First-principles data

1. CaSi2 in R-3m, randomly placed Si atoms on Ca sites, 6.1 per 100 lattice sites, or 18% of the Ca sites, atoms at rest, averaged over directions: PBEsol + Kubo-Greenwood (remark: the true value may be far higher, owing to localization; many defects may have changed form on relaxing; not fully relaxed) residual resistivity 240 μΩ cm, residual resistivity per defect concentration 40 μΩ cm per % of sites
2. TiSi₂ (titanium disilicide) in #70, randomly distributed Sn_Si substitutional defects, 9% of Si sites, equivalent to 6.2 per 100 total lattice sites, no thermal vibrations, isotropic average: r2SCAN + Kubo-Greenwood on PBEsol geometries (remark: the extrapolation to zero broadening is over 20% unsure) residual resistivity 13.2 μΩ cm, residual resistivity per defect concentration 2.1 μΩ cm per % of sites
3. Al₃Ru₂ in #139, anti-site disordering, Bragg–Williams S = 0.50 (1 perfect order, 0 complete disorder), ferromagnetic initial moments, no thermal vibrations, orientationally averaged, spin-up and spin-down channels conducting in parallel: r2SCAN + Kubo-Greenwood on PBEsol geometries (remark: not checked against measurements; spin mixing could raise it; a cell changed shape, which a film might not allow; this functional tends to overestimate metals' moments; relaxed without spin) residual resistivity 254 μΩ cm